Computed values

formula	case	method	remark	XPS chemical shift of Ni 2p3/2 from the substrate component [eV]
bare NiSi (010) substrate (Pnma axes, b < a, c)	surface Ni atom (bonded to 6 Si, and to Ru of the adsorbate; 1.2 Å below the adsorbate-free surface's top heavy atom) beside intact adsorbed RuO4, coverage 0.89 × 10¹⁴ cm⁻²	PBEsol ΔSCF on r2SCAN+rVV10 geometries	its lab check passed, but had no case like this; the thin slab distorts; the surface is metastable, as it has a lower form; partly dissociated, with a bond stretched by over 18%; at best metastable, as a reacted form is lower	-0.50